Within PBEsol, a neutral Si vacancy (next to 2 Si and 2 Sn) in SnSi2 (space group Cm) (30-atom cell, Sn-rich) (remark: doubtful: it includes the strain energy of another functional's geometry) is found to have an energy of formation of 2.71 eV.
Within PBE, the trigonal HfSiC2(11-20) surface (space group P3m1) (t_film = 6.6 Å) is found to have an E_vac − E_VBM of 3.82 eV.
Within vdW-DF-cx, the (110) surface of zinc-blende GaN (space group F-43m) (8.0 Å film) is found to have an E_vac − E_VBM of 5.84 eV. Experimentally, GaN (P63mc) has an ionisation energy of 7.5 eV (p-type; sum of electron affinity and band gap).
the rhombohedral CoNiSi4(11-20) surface (space group R-3m) (t_film = 7.5 Å) was studied in PBEsol, where its density of electronic states g(E) within roughly 0.2 eV on either side of the Fermi level equals 0.422 states/eV per atom.
A 2D sheet of monoclinic BiSbTe3 (space group Cm) (2 monolayers) was studied in SevenNet-0+D3(BJ) (machine-learned potential), where its cleavage energy equals 0.43 J m-2.
Within AM05, the tetragonal Nb4CoSi(101) surface (space group P4/mcc) (t_film = 5.8 Å) is found to have a WF of 3.65 eV.
Ga substituting for Zn (next to 8 Al and 4 Zn) in Zn3Al5 (space group P2/m) (1 in 12) was studied in r2SCAN, where its length of lattice vector a equals 4.804 angstrom, its unit cell dimension b equals 2.805 angstrom, its cell parameter along the c axis equals 9.204 angstrom, its average distance from the dopant site to its 12 nearest neighbors equals 2.818 angstrom and its lattice volume change on a per-atom basis equals 0.420 %.
Within PET-OMat-S (machine-learned potential), N substituting for Te (next to 3 Mg and 1 Zn) in MgZnTe2 (space group P3m1) (1 in 18) is found to have a substitutional energy of 1.07 eV.
the orthorhombic PdNiSi2(010) surface (space group Pmn21) (t_film = 16.1 Å) was studied in LDA (remark: doubtful: it includes the strain energy of another functional's geometry), where its surface energy equals 2.11 J m-2.
Within PBE, orthorhombic RuSe2 (space group Pnnm) is found to have a length of lattice vector a of 4.920 angstrom, a unit cell dimension b of 6.012 angstrom, a cell parameter along the c axis of 3.788 angstrom, a density of 7.678 g/cm^3, an average nearest-neighbour interatomic distance of 2.473 angstrom and a minimum distance between any two atoms of 2.473 angstrom. In the lab, RuSe2 (pyrite, Pa-3) shows a density of 8.25 g/cm³.
Bi2InSbTe6 (space group Pm) was studied in MACE-MPA-0+D3(BJ) (machine-learned potential) (remark: without LO-TO splitting), where its highest Γ-point phonon frequency equals 162 cm-1.
Within PBEsol, a neutral Ag vacancy in AgCuIn4 (space group I422) (24-atom cell, from the pure elements) is found to have an energy of formation of 0.39 eV.